Calculated properties

compound  symmetry  case  functional  remark  Zr-91 spin-dipolar hyperfine constant A_dip (A∥ = A_iso + 2A_dip) [MHz]
monoclinic ZrO2  P21/c  N on O's site next to interstitial H, charge -1, spin 1/2, on the O site with 3 Zr at a mean 2.09 Å, about C1 symmetry, nucleus: Zr with 7 O at 2.05 to 2.30 Å, 5.77 Å from the atom with the most spin  DD-PBE0 on HSE06 geometries  hardly checked against measurements for such a metal; this charge is never the stable one; the orbital term is left out, and may be large; the isotropic part lacks core polarization  0.48
ordered Hf0.5Zr0.5O2  Pc  V(O)-C(O) pair, polar orthorhombic phase, Hf and Zr in alternate (001) planes, charge +1, spin 1/2, on the O site with 2 Hf and 2 Zr at a mean 2.19 Å and the O site with 2 Hf and 2 Zr at a mean 2.19 Å, about C1 symmetry, nucleus: Zr with 6 O at 2.06 to 2.28 Å and 1 C at 2.32 Å, 2.32 Å from the atom with the most spin  r2SCAN on HSE06 geometries  this charge is never the stable one; the isotropic part lacks core polarization; in a test radical the isotropic part was over 25% off the all-electron value  -7.31